Calculated properties

| Crystal | Space group | System | Method | Remark | Result |
|---|---|---|---|---|---|
| Pb2Sn2SSe3 | Pmm2 | [010] axis strained uniaxially by +1.5% | WC | - | volume 27.6 A^3/atom |
| SnGe3Si6 | I-4m2 | - | DFT (r2SCAN) | - | volume 22.2 A^3/atom |
| MnBi2O6 | P-31m | - | DFT (r2SCAN) | not the ground state | theoretical density 8.413 g cm⁻³; mean nearest-neighbour distance 2.011 Å; lattice parameter a 5.465 Å; cell length c 4.342 Å; average distance d_avg from Bi to the 6 nearest atoms 2.230 Å |
| NaScTiPbO6 | R3 | - | SG4 | - | electron effective mass m* 1.04 m0 |